r2SCAN on HSE06 geometries run on diamond cubic Si, Zn_{Si}-C_{Si} associate, charge 0, spin 1, about C3v symmetry, nucleus: Zn with 1 C at 2.08 Å and 3 Si at 2.55 to 2.56 Å, part of the defect, 2.55 Å from the atom with the most spin finished: ⁶⁷Zn quadrupolar coupling constant CQ = -31.2 MHz, Voronoi atomic spin population ρ = 0.199 electrons
r2SCAN + spin-orbit coupling run on tetragonal Au3Ca5 (I4/mcm, no. 140), r2SCAN structure finished: ρλ along the a axis at constant λ = 30.9 ×10⁻¹⁶ Ω m², resistivity–mean free path product for transport along c, constant-λ approximation = 33.3 ×10⁻¹⁶ Ω m², product of bulk resistivity and electron mean free path ρ0λ (constant λ, conductivity averaged over directions) = 31.7 ×10⁻¹⁶ Ω m²
r2SCAN+rVV10 run on H-covered 4H-SiC(0001), neutral B atom on Si's site, 0.98 nm² cell finished: bond-averaged d(B–host) for B in the surface atomic layer = 1.75 Å, average B–host bond length for B in the third atomic layer = 1.75 Å, mean length of the B atom's bonds to the host (in the fifth atomic layer) = 1.76 Å, mean length of the B atom's bonds to the host (in the top atomic layer, without that site's H) = 1.63 Å
PBEsol + defect scattering theory run on Ni2Si (Pnma), off-center H on Ni's site, the 4c Ni site whose nearest neighbor is Si at 2.29 Å (remark: not checked against measurements) finished: Δρ0,avg/c in the dilute limit = 11.6 μΩ cm per at.%
DFT (LDA) run on layered hexagonal (held flat) Al0.75Sc0.25N with compensating vacancies on 4.17% of the cation sites and compensating vacancies on 4.17% of the N sites, stress-free, one quasi-random Al34Sc12N46 cell (remark: not checked against measurements) finished: energy above the wurtzite phase = 31.2 meV per formula unit
r2SCAN on r2SCAN+rVV10 geometries run on organosilicate glass (SiCOH) with two methyl groups to three Si (modelled as Si27C18O45H54), one triplet O2 molecule (remark: not checked against measurements; the glass is a bond-switching model; the search can miss sites where the gas takes an electron or reacts; in some cells what the saddle joins is unconfirmed, or the top is approximate, as no saddle converged, or the gas only turns or shifts at the saddle) finished: median of ETS − E_gas for permeation over 5 cells (TS: highest point of the easiest path through the glass, gas: free-gas reference state) = 0.26 eV, median Ea for diffusion (highest transition state on the easiest route through the glass vs. the most stable site, n = 5 cells) = 0.33 eV
B3LYP-D4/C-PCM with no outer waters run on aqueous [TeO(C2H3O2)(OH)4]⁻, octahedral, singlet, ligand bound by 1 carboxyl O; ligand, in any protonation state: acetate finished: largest harmonic vibrational wave number ν̃ = 3743 cm^-1
ωB97M-V/SMD//B3LYP-D4 run on the aqueous cleavage of the Si-N bond of Si(NH2)F2-NHSiH3 (a cluster model of silicon nitride) by HF with H3O⁺, 3 further explicit waters, etchant at 1 mol/L, its parts already together, associative path (remark: this method missed its lab check) finished: electronic energy of the reactant complex relative to the isolated reactants = -49.5 kJ mol⁻¹, electronic energy ΔE of transition state 1 (hydrogen transfer and Si–O bond formation) referenced to the free reactants = -49.3 kJ mol⁻¹, electronic energy of formation of the first intermediate (adduct) from the isolated reactants = -94.0 kJ mol⁻¹, electronic energy of TS2 (3 H transfers) relative to the separated reactants = -91.2 kJ mol⁻¹, electronic energy of the addition intermediate Int2 relative to the separated-reactant asymptote = -100.5 kJ mol⁻¹, ΔE(TS3, H transfer) relative to isolated reactants = -89.7 kJ mol⁻¹
LAK on r2SCAN geometries run on amorphous In2O3, O atom (bonded to 4 In at 2.15 to 2.42 Å), defect-free, quenched sample 4 (remark: such values missed their lab check; a learned potential made the glass) finished: ¹⁷O C_Q = -2.13 MHz
PBE0-D3(BJ) run on the gas-phase reaction NbF4(SH) → NbF4 + SH (remark: not checked against measurements) finished: bond dissociation enthalpy at 298 K = 269.5 kJ mol⁻¹, reaction entropy ΔSr (298 K, 1 bar) = 155 J/(mol K)
r2SCAN ΔSCF on r2SCAN+rVV10 geometries run on bare α-Al2O3 (0001) substrate, surface O atom (bonded to 2 Al, and to Si of the adsorbate; 0.2 Å above the adsorbate-free surface's top heavy atom) beside reacted SiCl4 (split into Cl3Si (on Al and O) and Cl (on Al)), coverage 0.73 per nm² (remark: its lab check passed, but had no case like this; other products may be lower) finished: O 1s core ionization energy (relative to the vacuum level of the surface with no adsorbate, calibrated using one experimental peak) = 537.49 eV, O 1s chemical shift referenced to the substrate's own O 1s line = 2.16 eV, initial-state O 1s chemical shift referenced to the substrate signal = 2.01 eV, final-state contribution to the O 1s core-level shift relative to the substrate peak = 0.15 eV
DFT (r2SCAN) run on amorphous oxide with a metal composition of In:Ga:Zn = 2:2:1, 28 In atoms, defect-free, quenched sample 1 (remark: not checked against measurements; a learned potential made the glass) finished: atom-to-atom spread (1σ) of the initial-state In 1s shift = 0.28 eV, minimum initial-state In 1s binding energy shift relative to the mean = -0.78 eV, ΔBE_max(In 1s) (initial-state approximation, referenced to the site average) = 0.40 eV